Formula  Symmetry  Functional  AFM–PM transition temperature T$_{N}$ [K]  T$_{ord}$ (mean field) [K]  Paramagnetic Curie temperature θ$_{p}$ [K]  Magnon bandwidth [meV]
Sc4CoNi2Cu  R-3m  r2SCAN meta-GGA  353  384  -52  318